Computed values

Crystal & Case & Method & Result \\
\hline
[In(H$_3$SiO$_4$)(OH)(H$_2$O)$_4$]+ (solvent: water) & octahedral, singlet, ligand bound by 1 O, protonated at O ×3; ligand, in any protonation state: silicate & ωB97M-V/SMD//B3LYP-D4 with no outer waters & In IAO atomic charge 1.62 e; intrinsic atomic orbital (IAO) charge of the H$_3$SiO$_4$ ligand -0.56 e; ⟨q$_{IAO}$⟩ of the H₂O ligands 0.14 e; partial charge on the hydroxide ligand from intrinsic atomic orbital analysis -0.61 e; partial charge on the most positive H atom from intrinsic atomic orbital analysis 0.438 e \\
[In(CH$_3$S)(H$_2$O)$_5$]²⁺ in aqueous solution & distorted octahedral, singlet, ligand bound by 1 thiol S; ligand, in any protonation state: methanethiolate & ωB97M-V/SMD//B3LYP-D4 with no outer waters & In IAO atomic charge 1.46 e; intrinsic atomic orbital charge on the methanethiolate ligand -0.33 e; ⟨q$_{IAO}$⟩ of the H₂O ligands 0.17 e; partial charge on the most positive H atom from intrinsic atomic orbital analysis 0.442 e \\